Calculations on CrO₅Zr [Pnma] with HSE06 yield a calculated minimum direct band gap of 2.87 eV. Calculations on Ba₃P₂₄Th₂₀ [P3̄m1] with r2SCAN yield a ΔH_f of -1.64 eV/atom. With r2SCAN, we obtain for the (110) surface of YFe4Pt2 [P42/mnm] a surface formation energy of 1.78 J/m^2. With r2SCAN+U+rVV10, we obtain for CuNi2(PO4)2 [P21/c] a magnetic moment per atom of 0.23 μB per atom. With r2SCAN, we obtain for GeO₄Sr₂ [I4/mmm] a K_0 of 133 GPa. Calculations on the (0001) surface of PrPtSb [P-6m2] with r2SCAN yield a surface formation energy of 1.13 J/m^2. Calculations on Sb in dilute solid solution in GeTe [R3̄m] with r2SCAN yield a solution energy of Sb on the Te site of 0.23 eV, a solution energy of Sb on the Te site at saturation of 0.41 eV and a change in supercell volume on replacing one tellurium atom with antimony of -12.2 Å³. Calculations on B₂₄Mg₄NaTa₉Zn₂ [P6/mmm] with r2SCAN yield a shear modulus G of 49 GPa and a tensile modulus of 124 GPa. Calculations on Cu₄NiZn₄ [I4/mmm] with r2SCAN yield a volumetric mass density of 8.72 g/cm³, an E_compound − E_competing phases of 30 meV atom⁻¹, an energy of cohesion of 3.01 eV/atom and a total density of states (TDOS) at E_F of 0.34 per eV per atom. Calculations on ilmenite BiNaO₃ with r2SCAN yield a surface oxygen vacancy formation energy of 1.66 eV. With r2SCAN+rVV10, we obtain for Co₂InSe₂ [I4/mmm] a largest atom-resolved magnetic moment of 2.12 Bohr magnetons, a volume magnetization μ_0M of 0.00 T, a spin polarization ratio at the Fermi energy (absolute value) of 0.00 % and an energy of the lowest non-ferromagnetic order relative to the ferromagnetic state of -5 meV per magnetic atom. Calculations on NiGe2O6 [Pnma] with r2SCAN yield a K_0 of 221 GPa. Calculations on Li₂N₂Ti (0001) [P3̄m1] with r2SCAN yield an ionisation energy I at the semilocal level of 2.08 eV and an electron affinity (semilocal DFT) of 0.90 eV. Calculations on AlCd₁₅PTe₃₁Zn₁₆ [Cm] with r2SCAN yield a K_0 of 45 GPa. Calculations on CsO₄SrTa [Pnma] with HSE06 yield a calculated energy band gap of 5.38 eV. With r2SCAN, we obtain for the (10-1) surface of MgHf4MoN6 [C2/m] a surface formation energy of 1.59 J/m^2. Calculations on CsLiO [P4/nmm] with G0W0 with spin-orbit coupling yield a calculated energy band gap of 3.84 eV. Calculations on GaWTe3 [P3] with r2SCAN+D4 yield a magnetic moment per atom of 0.00 μB per atom. With PBEsol, we obtain for Li₁₃N₁₂Zn₁₁ [P1] a shear modulus G of 88 GPa and a tensile modulus of 213 GPa. With HSE06+D3, we obtain for (NH4)2ThW6(S2)6(S6)S2Br8Cl6 [P-1] a calculated minimum direct band gap of 3.07 eV, a calculated band gap including spin-orbit coupling of 2.96 eV, a volumetric mass density of 4.41 g/cm³ and an E_compound − E_competing phases of 107 meV atom⁻¹. Calculations on Al₃Fe₃Si₂ [P1̄] with r2SCAN yield a volumetric mass density of 5.14 g/cm³, an E_compound − E_competing phases of 20 meV atom⁻¹, an energy of cohesion of 4.52 eV/atom and a total density of states (TDOS) at E_F of 0.23 per eV per atom. With r2SCAN, we obtain for a neutral Ti-site vacancy in Ge₁₆Rh₆Ru₂₅Ti₁₇ [I4̄3m] a net magnetic moment of the vacancy supercell relative to the pristine supercell of 2.61 Bohr magnetons. Calculations on Ga₃MnNb₁₁O₃₆W (1 1̄ 0) [P1] with r2SCAN yield a surface formation energy of 0.76 J/m^2. With r2SCAN+rVV10, we obtain for Cs2MgSiTe4 [P2/c] a ΔH_f of -0.91 eV/atom.